Relaxed structures from a DFT study of randomly placed Ru atoms on Cu sites in Cu (Fm-3m); 5.8 per 100 lattice sites

They can include metastable forms, forms that only their symmetry keeps from distorting, and reference structures, such as a clean host or a free molecule. Many lattices were held, and may come from another functional. Learned potentials proposed many of the starting structures, and made any amorphous part.

A periodic cell (196 Cu and 12 Ru atoms), relaxed in PBEsol with the lattice free:
208
Lattice="3.5755 -8.9772 8.9438 3.5929 -7.1716 -10.7293 12.5101 5.3694 -0.0154" pbc="T T T"
Cu 7.153 -5.402 -8.974
Cu 10.767 -5.403 -8.964
Cu 8.992 -3.64 -9.005
Cu 12.53 -3.616 -8.951
Cu 5.355 -7.181 -8.947
Cu 16.104 -3.599 -8.948
Cu 14.331 -1.808 -8.928
Cu 5.378 -8.966 -7.151
Cu 8.958 -8.968 -7.163
Cu 7.145 -7.164 -7.182
Cu 10.754 -7.173 -7.172
Cu 5.341 -5.401 -7.175
Cu 8.962 -5.384 -7.182
Cu 12.537 -5.404 -7.162
Cu 16.105 -5.388 -7.172
Ru 7.148 -3.568 -7.173
Cu 10.76 -3.605 -7.166
Cu 14.302 -3.613 -7.167
Cu 12.525 -1.813 -7.174
Cu 14.314 -0.012 -7.152
Cu 3.582 -7.192 -7.146
Cu 5.385 -10.78 -5.393
Cu 7.171 -8.97 -5.388
Cu 5.376 -7.168 -5.38
Cu 12.534 -7.181 -5.363
Cu 16.103 -7.186 -5.392
Ru 8.932 -7.128 -5.351
Cu 3.596 -5.382 -5.384
Cu 7.121 -5.378 -5.357
Cu 10.771 -5.377 -5.371
Cu 14.315 -5.398 -5.376
Cu 5.348 -3.577 -5.363
Cu 12.536 -3.602 -5.378
Cu 16.088 -3.611 -5.397
Cu 10.763 -1.815 -5.36
Cu 14.301 -1.816 -5.394
Cu 12.508 -0.01 -5.394
Cu 8.932 -10.773 -5.339
Cu 10.708 -8.928 -5.336
Cu 8.969 -3.623 -5.338
Cu 7.128 -1.776 -5.295
Cu 8.934 -12.587 -3.567
Cu 7.17 -10.794 -3.584
Cu 14.323 -10.772 -3.588
Ru 5.394 -8.985 -3.578
Cu 8.924 -8.976 -3.558
Cu 12.519 -8.973 -3.583
Cu 16.118 -8.963 -3.614
Cu 3.588 -7.183 -3.59
Cu 10.747 -7.152 -3.562
Cu 14.319 -7.186 -3.591
Cu 17.894 -7.182 -3.609
Cu 5.351 -5.381 -3.571
Cu 12.543 -5.385 -3.584
Cu 16.096 -5.409 -3.6
Cu 3.584 -3.569 -3.579
Cu 7.144 -3.607 -3.588
Cu 10.751 -3.605 -3.572
Cu 14.317 -3.603 -3.595
Cu 5.337 -1.783 -3.579
Cu 8.972 -1.804 -3.597
Cu 12.519 -1.821 -3.579
Cu 7.156 0.024 -3.585
Cu 10.742 -0.006 -3.593
Ru 14.3 0 -3.604
Cu 12.494 1.811 -3.604
Cu 10.719 -10.778 -3.543
Cu 7.147 -7.151 -3.543
Cu 8.947 -5.367 -3.542
Cu 8.927 -14.383 -1.79
Cu 7.15 -12.566 -1.794
Cu 10.729 -12.592 -1.808
Cu 14.329 -12.594 -1.821
Cu 5.383 -10.782 -1.773
Cu 8.923 -10.779 -1.806
Cu 12.538 -10.778 -1.816
Ru 16.135 -10.772 -1.806
Cu 7.168 -8.974 -1.765
Cu 10.731 -8.951 -1.821
Cu 14.322 -8.975 -1.817
Cu 17.911 -8.967 -1.815
Cu 5.371 -7.161 -1.77
Cu 8.946 -7.168 -1.781
Cu 12.532 -7.173 -1.808
Cu 16.127 -7.19 -1.818
Cu 3.603 -5.383 -1.786
Cu 7.144 -5.367 -1.772
Cu 10.745 -5.388 -1.786
Cu 14.323 -5.38 -1.808
Cu 1.788 -3.552 -1.786
Cu 5.351 -3.6 -1.782
Cu 8.958 -3.607 -1.785
Cu 12.528 -3.604 -1.795
Cu 16.095 -3.607 -1.794
Cu 3.574 -1.782 -1.783
Ru 7.155 -1.803 -1.797
Cu 10.732 -1.809 -1.801
Cu 14.313 -1.84 -1.802
Cu 5.354 0.005 -1.794
Cu 8.968 0.003 -1.805
Cu 12.491 -0.012 -1.799
Cu 10.738 1.788 -1.805
Cu 12.507 3.579 -1.805
Cu 7.141 -14.371 0.006
Cu 8.894 -12.594 -0.029
Cu 7.16 -10.767 0.006
Ru 10.726 -10.779 0.005
Cu 14.323 -10.779 -0.018
Cu 5.386 -8.968 -0.002
Cu 8.943 -8.969 -0.005
Cu 12.531 -8.954 -0.027
Cu 16.128 -8.982 0.005
Cu 3.601 -7.205 0.013
Cu 7.151 -7.168 -0.005
Cu 10.738 -7.185 -0.013
Ru 14.339 -7.176 0.001
Cu 17.893 -7.188 -0.002
Cu 5.361 -5.382 0.012
Cu 8.951 -5.396 -0.006
Cu 12.517 -5.383 -0.006
Cu 16.126 -5.371 -0.008
Cu 3.578 -3.562 0.005
Cu 7.156 -3.602 0.019
Cu 10.738 -3.599 -0.01
Cu 14.309 -3.61 -0.005
Cu 1.778 -1.794 0.009
Cu 5.356 -1.788 0.016
Cu 8.969 -1.797 -0.002
Cu 12.51 -1.825 -0.012
Cu 3.561 -0.016 0.002
Cu 7.165 0.003 0
Cu 10.743 -0.009 -0.014
Ru 14.32 -0.02 0.001
Cu 5.364 1.76 -0.024
Cu 8.961 1.786 -0.025
Cu 12.509 1.791 -0.004
Cu 10.74 3.564 -0.013
Cu 12.49 5.358 -0.02
Cu 7.153 -12.564 1.79
Cu 5.385 -10.753 1.784
Ru 12.491 -10.789 1.784
Cu 8.882 -10.742 1.819
Cu 14.329 -8.984 1.791
Cu 7.146 -8.949 1.784
Cu 10.708 -8.931 1.814
Cu 5.364 -7.179 1.79
Cu 8.935 -7.184 1.772
Cu 12.515 -7.184 1.798
Cu 16.129 -7.175 1.799
Cu 3.595 -5.388 1.813
Cu 7.148 -5.395 1.784
Cu 10.741 -5.404 1.769
Cu 14.311 -5.378 1.796
Cu 1.795 -3.577 1.81
Cu 5.347 -3.584 1.777
Cu 8.972 -3.604 1.761
Cu 12.517 -3.606 1.782
Cu 16.098 -3.605 1.779
Cu 3.568 -1.786 1.796
Cu 7.167 -1.796 1.77
Cu 10.748 -1.805 1.772
Cu 14.301 -1.832 1.788
Cu 5.366 -0.004 1.784
Cu 8.963 0.007 1.765
Cu 12.507 -0.016 1.793
Cu 10.731 1.784 1.774
Cu 8.963 -5.454 3.546
Cu 8.972 -1.747 3.534
Cu 5.381 -12.541 3.568
Cu 7.134 -10.749 3.584
Cu 5.365 -8.969 3.573
Cu 12.527 -8.981 3.576
Cu 8.919 -8.948 3.591
Cu 3.576 -7.186 3.579
Cu 7.137 -7.185 3.582
Cu 10.737 -7.186 3.582
Cu 14.308 -7.183 3.559
Cu 5.36 -5.394 3.585
Cu 12.515 -5.399 3.574
Cu 16.097 -5.386 3.564
Cu 3.582 -3.593 3.572
Ru 7.187 -3.607 3.6
Cu 10.75 -3.607 3.554
Cu 14.295 -3.605 3.57
Cu 12.515 -1.808 3.572
Cu 10.735 0.001 3.564
Cu 14.302 -0.019 3.552
Cu 12.536 -7.189 5.349
Cu 14.298 -5.395 5.343
Ru 8.876 -3.608 5.317
Cu 16.086 -3.613 5.342
Cu 10.721 -1.805 5.348
Cu 14.3 -1.806 5.34
Cu 5.363 -10.762 5.367
Cu 7.137 -8.969 5.375
Cu 5.341 -7.206 5.371
Cu 8.931 -7.186 5.376
Cu 7.11 -5.454 5.402
Cu 3.575 -5.398 5.354
Cu 10.732 -5.403 5.359
Cu 12.508 -3.599 5.352
Cu 3.565 -7.189 7.147
Cu 10.74 -7.198 7.139
Cu 12.524 -5.411 7.124
Cu 14.318 -3.608 7.1
Cu 5.346 -8.991 7.159
Cu 7.132 -7.213 7.17
Cu 8.931 -5.411 7.151

A periodic cell (196 Cu and 12 Ru atoms), relaxed in PBEsol with the lattice free:
208
Lattice="3.569 -7.1716 -10.7182 -10.7292 3.5825 -7.1506 7.151 10.7566 -3.568" pbc="T T T"
Cu -1.728 3.581 -19.658
Cu 0.02 5.382 -19.655
Cu -7.146 -3.574 -17.856
Cu -3.569 -0.022 -17.866
Cu -1.739 1.721 -17.892
Cu 0.037 3.586 -17.875
Cu -1.756 5.438 -17.888
Cu 1.795 5.378 -17.867
Cu 0.018 7.165 -17.886
Cu -5.337 -1.807 -17.797
Ru -3.506 3.574 -17.825
Cu -5.346 -3.592 -16.067
Cu -7.154 -1.788 -16.066
Cu -3.553 -1.781 -16.062
Cu -5.367 -0.01 -16.057
Cu -1.782 -0.002 -16.079
Cu 0.009 1.788 -16.079
Cu 3.533 1.798 -16.096
Ru -1.829 3.587 -16.118
Cu 1.779 3.59 -16.075
Cu 5.319 3.632 -16.105
Cu -3.608 5.441 -16.052
Cu 0.003 5.39 -16.076
Cu 3.557 5.38 -16.079
Cu -1.8 7.163 -16.067
Cu 1.808 7.155 -16.073
Ru 0.003 8.943 -16.072
Cu -3.594 1.72 -16.039
Cu -3.567 -3.591 -14.298
Ru -0.016 -3.591 -14.31
Cu -5.337 -1.803 -14.304
Cu -1.799 -1.785 -14.282
Cu 1.763 -1.764 -14.308
Cu -7.155 -0.007 -14.302
Cu -3.569 -0.011 -14.268
Cu -0.012 0 -14.293
Cu 3.542 0.011 -14.296
Cu -5.372 1.782 -14.278
Cu -1.78 1.79 -14.291
Cu 1.771 1.791 -14.29
Ru 5.405 1.806 -14.317
Cu -3.594 3.581 -14.263
Cu 0.02 3.59 -14.274
Cu 3.557 3.586 -14.293
Cu 7.176 3.644 -14.252
Cu -1.791 5.377 -14.283
Cu 1.785 5.374 -14.28
Cu 5.345 5.374 -14.282
Cu -3.583 7.185 -14.278
Cu 0.002 7.156 -14.265
Cu 3.571 7.154 -14.276
Cu -1.808 8.961 -14.275
Cu 1.812 8.95 -14.273
Cu -0.009 -5.394 -12.493
Cu -1.812 -3.602 -12.491
Cu 1.745 -3.56 -12.484
Cu -3.574 -1.807 -12.497
Cu -0.027 -1.779 -12.486
Cu 3.526 -1.783 -12.515
Cu -5.345 -0.004 -12.509
Cu -1.792 0.002 -12.499
Cu 1.75 0.006 -12.508
Cu 5.351 -0.003 -12.519
Cu -7.147 1.764 -12.509
Cu -3.571 1.793 -12.508
Cu -0.012 1.792 -12.505
Cu 3.544 1.811 -12.5
Cu 7.179 1.805 -12.473
Cu -5.374 3.581 -12.517
Cu -1.782 3.583 -12.512
Cu 1.786 3.588 -12.491
Cu 5.354 3.598 -12.498
Cu 8.951 3.615 -12.501
Cu -3.581 5.373 -12.514
Cu -0.001 5.37 -12.499
Cu 3.565 5.377 -12.49
Cu 7.134 5.393 -12.486
Cu -5.356 7.158 -12.508
Cu -1.792 7.167 -12.505
Cu 1.785 7.168 -12.493
Cu 5.353 7.159 -12.495
Cu 3.584 8.946 -12.495
Cu -3.584 8.96 -12.504
Cu 0.003 8.963 -12.507
Cu -1.801 10.746 -12.504
Cu 1.789 -5.354 -10.701
Cu -0.027 -3.595 -10.712
Cu -1.799 -1.799 -10.715
Cu 1.738 -1.789 -10.689
Cu 5.377 -1.798 -10.705
Cu -7.143 -0.01 -10.716
Cu -3.572 -0.01 -10.724
Cu -0.015 0.008 -10.707
Ru 3.549 0 -10.712
Cu -8.953 1.777 -10.72
Cu -5.339 1.782 -10.739
Cu -1.799 1.792 -10.726
Cu 1.756 1.802 -10.707
Cu 5.373 1.812 -10.713
Cu -7.136 3.583 -10.736
Cu -3.573 3.582 -10.739
Cu -0.012 3.58 -10.719
Cu 3.572 3.584 -10.709
Cu 7.144 3.607 -10.712
Cu -5.356 5.368 -10.737
Cu -1.794 5.37 -10.74
Cu 1.781 5.377 -10.719
Cu 5.348 5.378 -10.703
Cu 8.923 5.377 -10.719
Cu -3.57 7.157 -10.732
Cu -0.006 7.168 -10.73
Cu 3.569 7.169 -10.706
Cu 7.129 7.167 -10.703
Cu -5.33 8.944 -10.709
Cu -1.788 8.955 -10.733
Cu 1.786 8.951 -10.713
Cu 0.004 10.736 -10.715
Cu -3.561 10.753 -10.726
Cu -1.798 12.549 -10.707
Cu 3.543 -3.538 -10.642
Cu -0.017 5.373 -8.955
Cu -5.348 7.14 -8.951
Cu -1.788 7.16 -8.956
Cu -3.547 8.948 -8.952
Cu 1.755 -3.588 -8.913
Cu -0.032 -1.801 -8.928
Cu 3.564 -1.789 -8.899
Cu -5.332 -0.031 -8.931
Cu -1.806 -0.003 -8.943
Cu 1.76 0.008 -8.904
Cu 5.364 0.002 -8.891
Ru -7.127 1.79 -8.922
Cu -3.582 1.785 -8.941
Cu -0.026 1.796 -8.934
Cu 3.57 1.812 -8.922
Cu -8.938 3.58 -8.931
Cu -5.337 3.599 -8.944
Cu -1.805 3.578 -8.946
Cu 1.776 3.586 -8.947
Cu 5.352 3.608 -8.922
Cu -7.13 5.356 -8.937
Cu -3.566 5.373 -8.95
Cu 3.558 5.378 -8.932
Cu 7.151 5.38 -8.925
Cu 1.773 7.167 -8.943
Cu 5.353 7.166 -8.924
Cu -7.112 8.952 -8.924
Cu -0.013 8.956 -8.947
Cu 3.573 8.964 -8.93
Cu 1.784 10.746 -8.934
Cu -1.784 10.753 -8.944
Cu 0 12.539 -8.944
Cu 1.771 -1.816 -7.162
Cu -0.036 -0.005 -7.163
Cu -1.807 1.788 -7.163
Cu 1.774 1.811 -7.159
Cu -3.58 3.583 -7.157
Cu -0.016 3.585 -7.169
Cu 3.567 3.588 -7.157
Cu -5.351 5.383 -7.157
Cu -1.792 5.371 -7.171
Cu 1.755 5.364 -7.175
Cu 5.369 5.386 -7.155
Cu -3.558 7.151 -7.165
Cu -0.027 7.167 -7.176
Cu 3.558 7.179 -7.168
Cu -1.791 8.952 -7.159
Cu 1.753 8.967 -7.178
Cu 5.375 8.966 -7.154
Cu -0.03 10.752 -7.164
Cu 1.763 12.534 -7.164
Cu -1.8 -1.802 -7.144
Cu -3.572 -0.015 -7.149
Cu 3.578 0.002 -7.149
Cu -5.341 1.78 -7.139
Cu 5.353 1.803 -7.137
Cu -7.139 3.598 -7.13
Cu 7.144 7.169 -7.137
Cu 3.571 10.755 -7.139
Cu 1.772 -3.576 -5.36
Cu -0.024 -1.81 -5.362
Cu -1.798 -0.009 -5.361
Ru 1.764 -0.013 -5.382
Cu -3.571 1.767 -5.375
Cu -0.034 1.806 -5.383
Cu 3.582 1.81 -5.376
Cu -5.374 3.585 -5.381
Cu -1.803 3.588 -5.403
Cu 1.765 3.58 -5.373
Cu -3.586 5.395 -5.384
Cu -0.031 5.372 -5.388
Ru 3.579 5.379 -5.358
Cu 1.715 7.122 -5.389
Cu -1.794 7.171 -5.375
Cu 7.157 8.973 -5.35
Cu 5.392 7.191 -5.349
Ru 3.513 8.953 -5.316
Cu 5.352 10.738 -5.341
Cu -0.017 0.009 -3.555
Cu -1.783 1.784 -3.568
Cu 1.803 1.789 -3.621
Cu -0.06 3.621 -3.634
Cu 3.581 3.577 -3.565
Cu 1.753 5.371 -3.565
Cu 3.617 7.128 -3.507
Cu 5.402 8.975 -3.544
Ru 0.031 1.859 -1.759
Ru 1.742 3.558 -1.784

A periodic cell (196 Cu and 12 Ru atoms), relaxed in PBEsol with the lattice free:
208
Lattice="-0.0108 7.1589 10.7298 -0.0007 -10.7351 7.151 14.3161 -0.006 -0.0103" pbc="T T T"
Cu 0 -1.778 1.786
Cu 3.584 -1.788 1.787
Cu 7.154 -1.784 1.783
Ru 10.713 -1.784 1.781
Cu 1.791 0.003 1.776
Cu 5.364 -0.027 1.79
Cu 8.924 0.001 1.783
Cu 12.529 0.015 1.772
Cu 1.798 -1.773 3.549
Cu 0.004 0.035 3.55
Cu 5.37 -5.358 3.575
Cu 8.944 -5.361 3.562
Cu 0.003 -3.591 3.55
Cu 3.577 -3.569 3.568
Cu 7.154 -3.571 3.572
Cu 10.736 -3.594 3.573
Cu 5.372 -1.794 3.577
Cu 8.922 -1.78 3.6
Cu 12.531 -1.787 3.558
Cu 3.579 -0.005 3.568
Cu 7.15 -0.019 3.595
Cu 10.72 0.01 3.59
Cu 1.799 1.78 3.577
Cu 5.362 1.773 3.592
Cu 8.934 1.779 3.584
Cu 12.506 1.783 3.566
Cu 1.777 -7.168 5.346
Cu 5.38 -7.158 5.316
Cu 8.956 -7.161 5.316
Cu 12.53 -7.168 5.333
Cu 3.574 -5.364 5.326
Cu 10.741 -5.383 5.33
Cu 14.311 -5.374 5.342
Cu 1.79 -3.59 5.336
Cu 5.377 -3.572 5.344
Cu 8.952 -3.563 5.344
Cu 12.522 -3.604 5.343
Ru 0.007 -1.778 5.349
Cu 3.575 -1.782 5.344
Cu 10.747 -1.792 5.346
Cu 7.172 -5.357 5.351
Cu 7.153 -1.793 5.377
Cu 1.81 0.021 5.359
Cu 5.359 -0.006 5.353
Cu 8.943 -0.004 5.375
Cu 12.513 0.011 5.35
Cu -0.002 1.767 5.372
Cu 3.59 1.786 5.365
Cu 7.151 1.779 5.369
Cu 10.721 1.791 5.364
Cu 1.804 3.575 5.364
Cu 5.364 3.573 5.369
Cu 8.935 3.572 5.358
Cu 12.512 3.574 5.369
Cu 1.782 -8.965 7.135
Cu 5.387 -8.975 7.143
Cu 8.973 -9.02 7.101
Cu 12.515 -8.963 7.118
Ru 3.597 -7.174 7.128
Cu 10.736 -7.173 7.097
Cu 14.304 -7.186 7.107
Cu 12.523 -5.392 7.131
Cu 8.971 -5.309 7.111
Cu -0.002 -3.59 7.144
Cu 7.153 -3.57 7.142
Cu 10.752 -3.588 7.119
Cu 8.953 -1.799 7.142
Cu 12.521 -1.805 7.143
Cu 3.599 0.002 7.141
Cu 7.136 0.001 7.137
Cu 10.748 -0.002 7.123
Cu 14.305 0.006 7.144
Cu 1.8 1.801 7.138
Cu 8.936 1.792 7.144
Cu 12.523 1.797 7.128
Cu 0.006 3.568 7.125
Cu 7.145 3.57 7.147
Cu 10.722 3.592 7.136
Cu 0 -10.727 7.15
Ru 7.209 -7.169 7.184
Cu 1.762 -5.385 7.163
Cu 5.398 -5.356 7.154
Ru 3.577 -3.571 7.16
Cu 1.792 -1.78 7.16
Cu 5.374 -1.777 7.15
Cu 5.369 1.783 7.155
Cu 3.588 3.574 7.155
Cu 3.598 -8.977 8.941
Cu 10.711 -8.979 8.922
Cu 14.309 -8.959 8.902
Cu 1.836 -7.203 8.935
Ru 8.904 -7.171 8.894
Cu 12.446 -7.198 8.904
Cu 10.721 -5.366 8.926
Cu 8.939 -3.58 8.935
Cu 12.526 -3.608 8.935
Cu 10.755 -1.855 8.905
Cu 7.15 -1.8 8.944
Cu 14.303 -1.816 8.937
Cu 5.372 0.004 8.946
Cu 12.552 0.002 8.913
Cu -0.009 1.82 8.938
Cu 3.602 1.803 8.948
Cu 7.139 1.798 8.946
Cu 10.752 1.844 8.892
Cu 1.803 3.561 8.938
Cu 5.363 3.583 8.94
Cu 8.926 3.578 8.931
Cu 12.525 3.583 8.914
Ru 0.014 5.374 8.915
Cu 3.566 5.366 8.94
Cu 7.139 5.362 8.924
Cu 10.727 5.351 8.927
Cu 7.126 -9.018 8.964
Cu 5.363 -7.165 8.985
Cu 3.584 -5.372 8.981
Ru 14.302 -5.437 8.996
Cu 7.138 -5.31 8.966
Cu 1.772 -3.582 8.974
Cu 5.37 -3.56 8.964
Cu 3.592 -1.784 8.967
Ru 1.793 0.012 8.952
Ru 8.967 -0.005 8.979
Cu 3.584 -7.172 10.741
Cu 10.733 -7.168 10.741
Ru 14.305 -7.127 10.703
Cu 5.359 -5.366 10.748
Cu 8.936 -5.363 10.727
Cu 3.592 -3.561 10.749
Cu 10.711 -3.572 10.732
Cu 12.513 -1.796 10.718
Ru 10.686 0.003 10.669
Cu 14.29 -0.001 10.727
Cu 1.787 1.804 10.749
Cu 5.358 1.799 10.738
Cu 12.521 1.794 10.712
Cu 0.001 3.58 10.744
Cu 3.575 3.582 10.733
Cu 7.124 3.597 10.733
Cu 10.724 3.567 10.706
Cu 1.799 5.371 10.744
Cu 5.349 5.373 10.72
Cu 8.912 5.361 10.693
Cu 12.523 5.36 10.718
Cu 7.142 7.14 10.711
Cu 7.138 -7.16 10.753
Cu 1.841 -5.339 10.781
Cu 12.454 -5.345 10.759
Cu 7.136 -3.581 10.756
Cu 14.303 -3.57 10.757
Cu 1.782 -1.795 10.755
Cu 5.372 -1.78 10.75
Cu 8.901 -1.845 10.765
Cu 3.592 0.007 10.752
Cu 7.122 0.004 10.757
Cu 8.898 1.846 10.756
Cu 3.601 -5.366 12.521
Cu 7.145 -5.374 12.524
Cu 10.701 -5.366 12.514
Cu 1.795 -3.562 12.533
Cu 5.363 -3.575 12.528
Cu 8.928 -3.596 12.536
Cu 12.502 -3.566 12.517
Cu 3.578 -1.783 12.529
Cu 7.137 -1.788 12.543
Cu 10.718 -1.789 12.513
Cu 14.302 -1.78 12.509
Cu 1.781 0.001 12.509
Cu 5.354 0.007 12.537
Cu 8.916 0.008 12.537
Cu 12.526 0.002 12.515
Cu -0.01 1.784 12.513
Cu 3.573 1.799 12.528
Cu 7.129 1.8 12.53
Cu 10.724 1.799 12.505
Cu 1.782 3.583 12.521
Cu 5.354 3.589 12.521
Cu 8.916 3.588 12.522
Cu 12.525 3.566 12.502
Cu -0.006 -5.344 12.552
Cu 1.821 -5.372 14.278
Cu 5.357 -5.373 14.306
Cu 8.928 -5.388 14.299
Cu 12.5 -5.364 14.276
Cu -0.005 -3.553 14.286
Cu 3.58 -3.575 14.3
Cu 7.142 -3.588 14.303
Cu 10.719 -3.586 14.294
Cu 1.782 -1.779 14.293
Cu 5.36 -1.792 14.306
Cu 8.937 -1.796 14.291
Cu 12.512 -1.789 14.282
Cu -0.005 0 14.306
Cu 3.559 0.003 14.294
Cu 7.148 0.006 14.302
Cu 10.729 0.002 14.28
Cu 1.77 1.783 14.289
Cu 12.521 1.782 14.284
Cu 10.728 -1.792 16.049
Cu 1.802 -3.563 16.075
Cu 5.356 -3.591 16.08
Cu 8.94 -3.604 16.057
Cu 12.502 -3.574 16.064
Cu 3.578 -1.803 16.067
Cu 7.158 -1.806 16.074
Cu 14.3 -1.802 16.069
Cu 10.731 -3.591 17.84
Cu 3.574 -3.575 17.873
